Computed values

Calculations on NbH2 on ZnO(10-10) with r2SCAN yield a specific interface energy γi of 0.93 J m-2.
With r2SCAN, we obtain for a NbZn3 contact to SiGe(110) a specific interface energy γi of 0.79 J m-2.
With r2SCAN, we obtain for a Mg2La contact to AlGaAs2(001) a specific interface energy γi of -1.07 J m-2.
Calculations on a RhSb contact to β-Ga2O3(100) with r2SCAN yield a specific interface energy γi of 1.41 J m-2.
With r2SCAN, we obtain for a Ru contact to ZnTe(001) a specific interface energy γi of 1.70 J m-2.
With r2SCAN, we obtain for Ag on AlGaSb2(001) a specific interface energy γi of 0.68 J m-2.
Calculations on a VPt contact to ZnO(0001) with r2SCAN yield a specific interface energy γi of -0.88 J m-2.
With r2SCAN, we obtain for a ScSi contact to AlGaN2(10-10) a specific interface energy γi of 0.91 J m-2.
With r2SCAN, we obtain for TiIr3 on InP(110) a specific interface energy γi of 0.81 J m-2.
With r2SCAN, we obtain for an YIr contact to 3C-SiC(001) a specific interface energy γi of 1.51 J m-2.
With r2SCAN, we obtain for a PtAl2 contact to Si(001) a specific interface energy γi of 0.98 J m-2.
Calculations on a LaTe contact to Cd2SeTe(001) with r2SCAN yield a specific interface energy γi of -0.51 J m-2.